DFT results

With SG4, we obtain for Ba2NiZn3Si2 [P3m1] a N(E) within ~0.2 eV of EF of 0.525 states/eV per atom.
Calculations on Sr3Zn4Si2 [C2/m] (+2.25% biaxial strain in the (001) plane) with PBEsol yield an average volume per atom of 24.2 Å³/atom.